First-principles data

compound	case	method	remark	result
reaction SiF3CH3* → CH3* + SiF3* on Mo/Si-terminated tetragonal MoSi2(110)	-	r2SCAN+rVV10//rev-vdW-DF2	the same calculation in rev-vdW-DF2 missed its lab check; DFT didn't follow the whole path	activation energy from the adsorbed reactant 0.91 eV; transition-state energy relative to the gas-phase reactant 0.40 eV
the reaction CCOH* → CCO* + H* on Ir(100)	-	r2SCAN+rVV10//rev-vdW-DF2	the same calculation in rev-vdW-DF2 missed its lab check	activation energy from the adsorbed reactant 1.17 eV
the reaction TiCpCl3* → TiCl3* + (Cp)* on Si-terminated C54-TiSi2(111) precovered with 13.9 H per nm²	1.36 nm² cell	RPBE//rev-vdW-DF2	the surface itself rearranges; may include a further rebuilding of the surface; the path may rise further; a lower path may have been missed; only an estimate, as no saddle converged; the reactant is unbound in this method, so this means little	activation energy from the adsorbed reactant 2.24 eV
Co(CO)2(NO)* fragmentation step giving Co(CO)(NO)* + CO* on a CoSi2(110) slab with an Co/Si mixed termination	-	r2SCAN+rVV10//rev-vdW-DF2	the same calculation in rev-vdW-DF2 missed its lab check; the saddle has no imaginary mode on a rigid slab	activation energy from the adsorbed reactant 0.02 eV
the reaction CHCHC(CC)CC* → CCHC(CC)CC* + H* on Al/Ru-terminated RuAl(110)	-	optB88-vdW//rev-vdW-DF2	the same calculation in rev-vdW-DF2 missed its lab check	activation energy from the adsorbed reactant 0.33 eV
H-transfer step from adsorbed CHCCHCHCCH to the Rh(100) surface, CHCCHCHCCH* → CHCCHCHCC* + H*	-	rev-vdW-DF2	this method missed its lab check	activation energy from the adsorbed reactant 0.76 eV; transition-state energy relative to the gas-phase reactant -5.91 eV
elementary step Ru(CH2CHCHCH2)(CO)3* → Ru(CH2CHCHCH)(CO)3* + H* on CO-covered Ru(0001) with 7.5 preadsorbed CO per nm²	1.59 nm² cell	RPBE//rev-vdW-DF2	the reactant is unbound in this method, so this means little	activation energy from the adsorbed reactant 1.35 eV
NbBr5(ads) → NbBr4(ads) + Br(ads) on NbSi2(10-12) (Si termination, H precoverage 9.8 nm⁻²)	1.53 nm² cell	RPBE//rev-vdW-DF2	the surface itself rearranges; the layer rearranges into a higher form than its reference, and a lower one may exist; it may split as it lands; the reactant is unbound in this method, so this means little	activation energy from the adsorbed reactant 0.12 eV